| crystal | symmetry | method | atomic volume [Å^3/atom] |
|---|---|---|---|
| TaMoCo2 | Cmmm | DFT (PBEsol) | 13.0 |